PBE+D3(BJ) gives a freestanding sheet of W2SSe3 (C2/m) (1 layer) a cleaving energy of 0.6 J m⁻².

DFT (LDA) predicts that a neutral vacancy on the Si sublattice (site 1 of 4) in Si4GeC3 (Cm) (32-atom cell, from the pure elements) (remark: doubtful: it includes the strain energy of another functional's geometry) has a formation energy of 0.7 eV.

DFT-PBEsol predicts that the (10-10) face of bromellite (BeO) (9.3 Å film) has an E_vac − E_CBM of 1.4 eV. As measured, BeO (P63mc) has an electron affinity of 1.5 eV.

DFT-PBE predicts that SrCa3Pb12 (Im-3m) has an a-axis lattice constant of 9.966 angstrom.

LDA (VWN) predicts that a freestanding sheet of 1T-TaSe2 (3 layers) has a near-Fermi-level density of states (DOS, window half-width ≈ 0.2 eV) of 0.512 states/eV per atom.

DFT-PBE gives the (11-20) surface of Cd5S4Se (R3m) (4.2 Å film) an ionization potential (IP) of 6.0 eV.

MACE-MPA-0 (machine-learned potential) predicts that substitutional Cl on the S site (site 1 of 3) in Cd4ZnS3Se2 (Cm) (1 in 9) has a substitution energy of 0.0 eV.

PBE+D3 gives TeSe3 (P3121) (remark: doubtful: it includes the strain energy of another functional's geometry) an enthalpy of mixing ΔH_mix with respect to pure P3121 tellurium and P3121 selenium of 5.037 meV per atom.

MACE-MPA-0 (machine-learned potential) gives the (001) surface of SnGeO4 (P2/c) (7.6 Å film) a surface energy per unit area of 1.4 J m⁻².

PBE+D3(BJ) gives a freestanding sheet of PbHfNP (R3m) (1 layer) an average nearest-neighbor distance ⟨dNN⟩ of 2.398 angstrom, a thickness d from the bottommost to the topmost atom of 4.295 angstrom and an a-axis lattice constant of 3.504 angstrom.

r²SCAN+D3(BJ) gives a freestanding sheet of Nb2SeS3Br4 (Cm) (3 layers) an average nearest-neighbor distance ⟨dNN⟩ of 2.426 angstrom, a thickness d from the bottommost to the topmost atom of 17.03 angstrom and an average interlayer spacing of 6.487 angstrom.

PBE0@PBE gives quartz-type GeO2(0001) surface (5.7 Å film) an ionization potential (IP) of 9.9 eV.